Calculated properties

Within HSE06, gold at the platinum position in Ti-Pt compound Ti3Pt (Pm-3n, no. 223) (1 in 8) is found to have a DOS within ~0.4 eV of EF of 0.833 states/eV per atom.
Within PBEsol, Hf substituting for Y (10-fold site) in Y3Pd2 (R-3) (1 in 18) is found to have a DOS within ~0.4 eV of EF of 1.007 states/eV per atom.
Neutral antisite germanium on the gallium sublattice in manganese gallium germanide (Mn4GaGe3) (R3, no. 146) (32-atom cell) was studied in PBEsol, where its DOS within ~0.4 eV of EF equals 0.757 states/eV per atom, its spin polarization around the Fermi energy equals -0.57 %, its total spin moment per cell equals 27.35 Bohr magnetons and its max. atomic spin moment ms equals 1.923 Bohr magnetons.
Within mBEEF, CsCl-type PdAl is found to have a DOS within ~0.4 eV of EF of 0.321 states/eV per atom.
Within WC, the Sr-Zn-Al compound SrZn2Al6 (P4/mmm, no. 123) is found to have a DOS within ~0.4 eV of EF of 0.413 states/eV per atom.
Within SOGGA, the V-Co compound VCo7 (P-6m2, no. 187) (remark: doubtful) is found to have a DOS within ~0.4 eV of EF of 1.078 states/eV per atom, a spin polarization around the Fermi energy of -37.13 % and a max. atomic spin moment ms of 1.550 Bohr magnetons.
Within HSE06, Au substituting for Rh (site 1 of 3) in Sc2Ir3Rh3B4 (P2/m) (1 in 6) is found to have a DOS within ~0.4 eV of EF of 0.255 states/eV per atom.
Ti2TaAl9 (Fmmm) was studied in r2SCAN, where its DOS within ~0.4 eV of EF equals 0.330 states/eV per atom.
Within HSE06, Zn substituting for Ni (site 3 of 4) in Fe2Pt5Ni7 (P4/mmm) (14.3% Zn) is found to have a DOS within ~0.4 eV of EF of 0.343 states/eV per atom, a spin polarization around the Fermi energy of -34.62 %, a total spin moment per cell of 13.89 Bohr magnetons and a max. atomic spin moment ms of 3.425 Bohr magnetons.
A neutral B interstitial in CaY6Se8 (Fm-3m) (60-atom cell) was studied in PBEsol (remark: doubtful), where its DOS within ~0.4 eV of EF equals 0.347 states/eV per atom.
Within mTASK, iron at the palladium position in CsCl-type PdIn (6.25% Fe) is found to have a DOS within ~0.4 eV of EF of 0.308 states/eV per atom, a spin polarization around the Fermi energy of -4.66 % and a max. atomic spin moment ms of 3.000 Bohr magnetons.
Cadmium at the magnesium position in Ca-Mg-Ag compound CaMgAg5 (I-4m2, no. 119) (1 in 4) was studied in r2SCAN, where its DOS within ~0.4 eV of EF equals 0.342 states/eV per atom.
the Rh-Pt-Al compound RhPt3Al4 (R3, no. 146) was studied in MS1, where its DOS within ~0.4 eV of EF equals 0.416 states/eV per atom.
A neutral vacancy on the tantalum sublattice (next to 3 Ag, 9 Co and 4 Ta) in Ta-Co-Ag compound Ta4Co7Ag (R-3m, no. 166) (36-atom cell) was studied in BEEF-vdW, where its DOS within ~0.4 eV of EF equals 1.421 states/eV per atom, its spin polarization around the Fermi energy equals -18.35 %, its total spin moment per cell equals 12.01 Bohr magnetons and its max. atomic spin moment ms equals 0.925 Bohr magnetons.
Titanium at the scandium position (12-fold site) in scandium rhodium arsenide (Sc6RhAs2) (P31m, no. 157) (1 in 18) was studied in HSE06, where its DOS within ~0.4 eV of EF equals 0.653 states/eV per atom.
Lithium at the copper position (site 2 of 3) in Co-Ni-Cu-Al compound Co2NiCu3Al6 (P1, no. 1) (1 in 9) was studied in HSE06, where its DOS within ~0.4 eV of EF equals 0.194 states/eV per atom, its spin polarization around the Fermi energy equals -10.13 % and its max. atomic spin moment ms equals 1.432 Bohr magnetons.